formula & symmetry & case & functional & remark & ionization potential (IP) [eV] \\
\hline
SrTi(PO4)2 & C2/m & (001) surface, ending in half a plane of Sr over O, from the bulk band edges & r²SCAN & - & 4.73 \\
SrGeS3 & C2/m & (001) surface, ending in SrS3 over 2 Ge, from the bulk band edges & r²SCAN+rVV10 & - & 5.27 \\
(010)-oriented BeSnAsP surface & #9 & As-terminated, with Sn beneath, from the bulk band edges & HSE & - & 5.32 \\
(101)-oriented SiTe$_2$ surface & #122 & terminated by a half layer of Te, with Te and Si beneath, from the bulk band edges & r²SCAN+rVV10 & - & 5.63 \\
HfTeO5 & C2/c & (001) surface, ending in half a plane of Te over O, from the bulk band edges & HSE & - & 7.94 \\
(001)-oriented RbNaLi$_6$Si$_2$O$_8$ surface & #12 & Rb-terminated, with 2 O beneath, from the bulk band edges & r²SCAN & - & 4.15 \\
(110)-oriented AgBi$_3$O$_6$ surface & #10 & O-terminated, with O and O beneath, from the bulk band edges & r²SCAN & - & 5.75 \\
(110)-oriented K$_6$Co$_2$O$_5$ surface & #136 & K$_6$Co$_2$O$_6$-terminated, with K beneath, from the bulk band edges & r²SCAN+U & The ionisation energy lies outside the usual range, so it may be wrong & 2.49 \\